Q: What does PBE+U give for Al2Eu5Ru3 (I2_13)?
A: The magnetic moment per atom is 3.5 μB per atom.

Q: What does PBEsol give for O4TiV (R-3m) (at the lattice parameters of TiZrO4)?
A: The magnetic moment per atom is 0.2 μB per atom.

Q: What does rev-vdW-DF2 give for CuFeOSe (P4/nmm) (at the lattice parameters of CuFeOS)?
A: The magnetic moment per atom is 1.1 μB per atom.

Task: estimate the PW91 result for FeNiRu2 (C2/m) (+1.2% (001) biaxial strain).
Answer: magnetic moment per atom 0.6 μB per atom